Crystal  Space group  Theory  Reflectance (450 nm) [%]  Reflectance (550 nm) [%]  Reflectance (633 nm) [%]  Reflectance (650 nm) [%]
Ti4Mn3Al  P4/mmm  r2SCAN  54  55  54  54
hexagonal niobium zinc gallium carbide (Nb4ZnGaC2)  P-6m2  r2SCAN  53  45  46  47
tetragonal Sc-Hf-Ga compound ScHfGa2  P4/mmm  r2SCAN  47  50  48  48
MnNiRuGe  F-43m  r2SCAN  48  50  50  50